1. NH<sub>4</sub>V(NH<sub>3</sub>)O(PO<sub>4</sub>) [No. 4], (100)-oriented surface, H termination above H and H, from the bulk band edges: HSE06 hybrid DFT electron affinity 1.36 eV
2. (101)-oriented Ti<sub>8</sub>N<sub>5</sub> surface [No. 115], a half-occupied layer of Ti termination above Ti<sub>2</sub>N<sub>2</sub>: r2SCAN meta-GGA work function 3.01 eV
3. (10-10)-oriented PbPtF<sub>6</sub> surface [No. 166], F termination above 2 F and PbPt, from the bulk band edges: HSE06 hybrid DFT ionization potential 9.55 eV
4. Ga0.867P0.133N [P63mc], random alloy: r2SCAN meta-GGA (remark: The cell didn't keep the structure that is given, since its atoms moved up to 1.1 Å from their sites, so its values are those of a distorted form) mean lengths of the given structures bonds (Ga–N) 1.98 Å, mean lengths of the given structures bonds (P–N) 1.94 Å
5. CaF2 [Fm-3m], Ta migration by the interstitial mechanism, fluorite-type, charge +2, unpaired electrons: 1: HSE06 hybrid DFT migration barrier (in all three dimensions) 2.97 eV
6. stillwellite-type BaBAsO<sub>5</sub>, neutral As vacancy defect (VAs), As-rich: r2SCAN meta-GGA formation energy 7.69 eV
7. wurtzite aluminum antimonide, O substitutional on Sb (OSb), in the growth that favours it most: r2SCAN+rVV10 with HSE06 band edges (remark: further charges may be stable) formation energy with Fermi level in mid gap 3.29 eV
8. C16H26Cu2N4O12 [P-1], (10-1) surface, ending in H (out of CH3O2) over H (out of H2O), CH (out of CH2O), H, C, H, 2 H, H, O, HO (out of CH2O), C, HO (out of H2O), C3N, CH2O2 (out of CH3O2) and O: r2SCAN+rVV10 moment within spheres of topmost atoms (Cu) 0.67 μB
9. L12 NbRu<sub>3</sub> [No. 221], Ru vacancy (Vac<sub>Ru</sub>) diffusion, path: the easiest: r2SCAN on a learned potential's paths migration barrier 1.07 eV
10. (10-14)-oriented NASICON-type calcium titanium phosphate surface, O termination above Ti<sub>2</sub>O<sub>3</sub>, O and PO, from the bulk band edges: r2SCAN meta-GGA electron affinity 4.54 eV
11. Bi<sub>6</sub>WO<sub>12</sub> [No. 148], Pb substitutional on Bi (PbBi): r2SCAN+rVV10 with HSE06 band edges emission width at 300 K (electron capture at charge 0) 0.56 eV
12. Ba0.5Sr1.5SiO4 [Pnma], random alloy: r2SCAN meta-GGA (remark: The cell didn't keep the structure that is given, since the atoms of one kind of site moved 0.33 Å together, so its values are those of a distorted form) mixing energy 6.5 meV/atom, interaction parameter 0.122 eV per shared site, density 4.77 g/cm³, volume above Vegard's law 0.9 %
13. CaGe [No. 63], neutral Ca vacancy defect (VCa), Ca-rich: r2SCAN meta-GGA formation energy 2.04 eV
14. double perovskite Cs<sub>2</sub>NaErCl<sub>6</sub>, Cl vacancy defect (VCl), in the growth that favours it most: r2SCAN+rVV10 with HSE06 band edges formation energy with Fermi level at valence band top (charge +1) -3.87 eV, formation energy with Fermi level at valence band top (charge 0) 1.05 eV, formation energy with Fermi level at valence band top (charge -1) 7.08 eV
15. SrIn<sub>2</sub>Se<sub>4</sub> [No. 70], In antisite on the Sr site (InSr), site 16f at 0.12 0.37 0.12: r2SCAN+rVV10 with HSE06 band edges (remark: further charges may be stable) transition level above valence band (+1/0) 0.91 eV, transition level below conduction band (+1/0) 1.64 eV, transition level above valence band (0/-1) 1.29 eV, transition level below conduction band (0/-1) 1.27 eV
16. vlodavetsite (Ca<sub>2</sub>Al(SO<sub>4</sub>)<sub>2</sub>ClF<sub>2</sub>·4H<sub>2</sub>O), (100)-oriented surface, 2 H (out of O<sub>2</sub>H<sub>2</sub>) termination above O, 2 O (out of O<sub>2</sub>H<sub>2</sub>) and 2 H, from the bulk band edges: r2SCAN meta-GGA ionization potential 7.73 eV